compound  system  method  remark  result
ZnMe2 adsorbed on Si0.5Ge0.5(100)-(2×1), with one H on each dimer atom  coverage 0.82 × 10¹⁴ cm⁻², molecular state  ωB97M-V//r2SCAN+rVV10  not checked against measurements; one random arrangement of the alloy; at best metastable, as a reacted form is lower in r2SCAN+rVV10  ΔE_ads (negative means binding) -0.44 eV
adsorbed CH₃ on Si-terminated Mo₅Si₃(110)  -  r2SCAN+rVV10//rev-vdW-DF2  the same calculation in rev-vdW-DF2 missed its lab check  binding energy to the surface (negative if bound) -2.26 eV; ΔEf [CH₄(g)/H₂(g) reference] 0.09 eV
CO adsorbed on the Rh(111) surface precovered with 4.0 × 10^14 CHC/cm²  1.01 nm² surface supercell  r2SCAN+rVV10//rev-vdW-DF2  the same calculation in rev-vdW-DF2 missed its lab check on clean surfaces; the surface itself rearranges; the slab's lower magnetic state isn't used  binding energy to the surface (negative if bound) -2.45 eV; change in adsorption energy relative to the clean surface (positive = weaker binding) -0.15 eV
dicobalt hexacarbonyl tert-butylacetylene adsorbed on bare AlN(10-10)  coverage 0.59 × 10¹⁴ cm⁻², molecular state  r2SCAN+rVV10  not checked against measurements; at best metastable, as a reacted form is lower in r2SCAN+rVV10  ΔE_ads (negative means binding) -5.52 eV
SiMe3Cl adsorbed on hydroxylated β-Ga2O3(010), with 5.8 terminal OH and 5.8 bridging OH per nm²  coverage 0.73 × 10¹⁴ cm⁻², molecular state  HSE06-D3//r2SCAN+rVV10  not checked against measurements; at best metastable, as a reacted form is lower in r2SCAN+rVV10  ΔE_ads (negative means binding) -0.71 eV
SiH4 adsorbed on a free monolayer of WS2  coverage 0.72 per nm², intact  ωB97M-V//r2SCAN+rVV10  not checked against measurements  ΔE_ads (negative means binding) -0.23 eV
MoO2 adsorbed on Si-terminated tetragonal MoSi2(112)  -  r2SCAN+rVV10//rev-vdW-DF2  the same calculation in rev-vdW-DF2 missed its lab check  binding energy to the surface (negative if bound) -6.49 eV; formation energy, ΔE_form, using solid Mo, H₂O gas and H₂ gas as references -2.05 eV
hexafluorobutadiene adsorbed on bare NiSi(010), in the setting Pnma, whose b is the shortest axis  coverage 0.89 × 10¹⁴ cm⁻², molecular state  rev-vdW-DF2  not checked against measurements; may include a relaxation of the slab itself; the thin slab distorts; the surface is metastable, as it has a lower form; at best metastable, as a reacted form is lower in r2SCAN+rVV10  ΔE_ads (negative means binding) -2.28 eV
RuO₄(ads) on β-Si₃N₄(0001), surface termination 6.0 OH/nm² + 6.0 NH/nm²  coverage 0.67 × 10¹⁴ cm⁻², molecular state  ωB97M-V//r2SCAN+rVV10  not checked against measurements; the surface is metastable, as it has a lower form  ΔE_ads (negative means binding) -0.47 eV
SiH₄ on a suspended single layer of MoSe₂  coverage 0.66 × 10¹⁴ cm⁻², molecular state  ωB97M-V//r2SCAN+rVV10  not checked against measurements  ΔE_ads (negative means binding) -0.23 eV
TaCl₅ on the clean bixbyite Y₂O₃(111) surface  coverage 0.52 × 10¹⁴ cm⁻², molecular state  HSE06-D3//r2SCAN+rVV10  not checked against measurements  ΔE_ads (negative means binding) -4.47 eV
bis(1-dimethylamino-2-methyl-2-propoxo)nickel adsorbed on hydroxylated α-Al2O3(0001), with 15.3 bridging OH per nm²  coverage 0.73 per nm², intact  HSE06-D3//r2SCAN+rVV10  not checked against measurements  ΔE_ads (negative means binding) -1.36 eV
Mo(C₆H₆)₂ on O-precovered Mo(110) (4.6 O/nm²)  1.75 nm² surface supercell  r2SCAN+rVV10//rev-vdW-DF2  the same calculation in rev-vdW-DF2 missed its lab check on clean surfaces  binding energy to the surface (negative if bound) -2.12 eV; change in adsorption energy relative to the clean surface (positive = weaker binding) 0.15 eV
ClF₃ adsorbed on F-terminated Si(100)-(2×1) with one F per dimer atom  coverage 0.85 × 10¹⁴ cm⁻², molecular state  r2SCAN+rVV10  not checked against measurements; at best metastable, as a reacted form is lower in r2SCAN+rVV10  ΔE_ads (negative means binding) -0.56 eV
hexafluoroacetylacetone (enol) adsorbed on α-quartz SiO2(0001) with 9.7 geminal silanols per nm²  coverage 0.70 per nm², intact  HSE06-D3//r2SCAN+rVV10  the same calculation in r2SCAN+rVV10 missed its lab check  ΔE_ads (negative means binding) -0.50 eV
HBr adsorbate on a clean RuAl(110) substrate  coverage 1.00 × 10¹⁴ cm⁻², molecular state  RPBE  the same calculation in r2SCAN+rVV10 missed its lab check; at best metastable, as a reacted form is lower in r2SCAN+rVV10  ΔE_ads (negative means binding) -0.11 eV
HCl adsorbed on the Ru (0001) facet  -  rev-vdW-DF2  this method missed its lab check; some starts fell apart, so it may be short-lived  binding energy to the surface (negative if bound) -0.36 eV
SiH₄ on θ-TaN(0001) with a full NH layer in place of the next N layer  coverage 1.12 × 10¹⁴ cm⁻², molecular state  rev-vdW-DF2  not checked against measurements; an idealized termination  ΔE_ads (negative means binding) -0.20 eV
c-[CH(SiI₃)CHCHCHCH] adsorbed on NbSi₂(101̄2) with Si termination  -  rev-vdW-DF2  this method missed its lab check  binding energy to the surface (negative if bound) -1.59 eV; formation energy referenced to gas-phase HI, SiH₄, CH₄ and H₂ 2.23 eV
[Al(CH₃CH(CH₂)CH₃)2F] adsorbed on the RhAl(110) slab with both Al and Rh in its terminating layer  -  rev-vdW-DF2  this method missed its lab check  binding energy to the surface (negative if bound) -2.11 eV; energy of formation from Al(s), CH₄(g), HF(g) and H₂(g) 1.69 eV
HBr/C54-TiSi₂(001) adsorption system with a bare substrate  coverage 0.64 × 10¹⁴ cm⁻², molecular state  rev-vdW-DF2  not checked against measurements; the thin slab distorts; the surface is metastable, as it has a lower form; at best metastable, as a reacted form is lower in r2SCAN+rVV10  ΔE_ads (negative means binding) -0.57 eV
SiH2(NHtBu)2 adsorbed on fluorinated wurtzite ZnO(10-10), with 11.9 F per nm²  coverage 0.50 per nm², intact  rev-vdW-DF2//r2SCAN+rVV10  not checked against measurements; the surface is metastable, as it has a lower form; a bond of the surface opens  ΔE_ads (negative means binding) -1.35 eV
SiCl₂I₂ on Si-terminated tetragonal WSi₂(112)  -  rev-vdW-DF2  this method missed its lab check; an adsorbate has partly split  binding energy to the surface (negative if bound) -1.70 eV; formation energy referenced to gas-phase HCl, SiH₄, HI and H₂ -4.56 eV
HNMe2 adsorbed on hydroxylated monoclinic HfO2(-111), with 2.3 terminal OH, 2.3 bridging OH and 2.3 H2O per nm²  coverage 0.76 × 10¹⁴ cm⁻², molecular state  HSE06-D3//r2SCAN+rVV10  not checked against measurements  ΔE_ads (negative means binding) -1.25 eV
NH adsorbed on bare W(110)  coverage 0.88 per nm², intact  rev-vdW-DF2  the same calculation in r2SCAN+rVV10 missed its lab check  ΔE_ads (negative means binding) -6.18 eV
benzene adsorbed on bare monoclinic WO3(001)  coverage 0.92 × 10¹⁴ cm⁻², molecular state  ωB97M-V//r2SCAN+rVV10  -  ΔE_ads (negative means binding) -0.63 eV
H₂O on the clean bixbyite In₂O₃(111) surface  coverage 0.56 × 10¹⁴ cm⁻², molecular state  ωB97M-V//r2SCAN+rVV10  -  ΔE_ads (negative means binding) -0.95 eV
RuCp2 adsorbed on chlorinated rutile TiO2(110), with 2.6 terminal Cl and 2.6 bridging Cl per nm²  coverage 0.87 × 10¹⁴ cm⁻², molecular state  rev-vdW-DF2//r2SCAN+rVV10  not checked against measurements; the gap nearly closes, so it's sensitive to the cell and method; depends on the slab's thickness  ΔE_ads (negative means binding) -0.79 eV
B2H6 adsorbed on bare MgO(100)  coverage 0.71 per nm², intact  HSE06-D3//r2SCAN+rVV10  not checked against measurements; at best metastable, as a reacted form is lower in r2SCAN+rVV10  ΔE_ads (negative means binding) -0.45 eV
AlMe3 adsorbed on Ge(110), with one H on each top Ge atom  coverage 0.74 per nm², intact  ωB97M-V//r2SCAN+rVV10  not checked against measurements; counts from the monomer, though the vapour can be largely dimers  ΔE_ads (negative means binding) -0.50 eV
HexSH adsorbed on TiN(111), with a full layer of NH in the places of the next N  coverage 0.68 × 10¹⁴ cm⁻², molecular state  rev-vdW-DF2  not checked against measurements; an idealized termination  ΔE_ads (negative means binding) -0.63 eV
HfCp2Me2 adsorbed on bare RuO2(110)  coverage 0.85 × 10¹⁴ cm⁻², molecular state  r2SCAN+rVV10  this method missed its lab check; the slab's magnetism is unchecked; the slab's magnetism is probably much exaggerated; at best metastable, as a reacted form is lower in r2SCAN+rVV10  ΔE_ads (negative means binding) -2.26 eV